Simulation summary

Compound	Space group	Functional	G_Hill [GPa]	Isotropic Young's modulus in the Voigt–Reuss–Hill (VRH) scheme [GPa]	Elastic stiffness coefficient c11 [GPa]	Elastic stiffness coefficient c12 [GPa]	Elastic stiffness coefficient c13 [GPa]	Elastic stiffness coefficient c33 [GPa]
CuHg2GaTe4	I-4	DFT (PBEsol)	19.03	50.49	64.61	40.77	40.71	62.47